Calculated properties

We ran BEEF-vdW on the (100) surface of Ti6O [Cmmm] (8.8 Å film) (remark: doubtful: it includes the strain energy of another functional's geometry) and found that its surface energy γ is 1.98 J/m2.
When the (10-10) surface of Sc2C [P-3m1] (5.7 Å film) is calculated with PBEsol (remark: doubtful: the cells may differ in a second way, such as a distortion that only some of them made, so their differences needn't come from the stated change), the surface energy γ is 1.65 J/m2.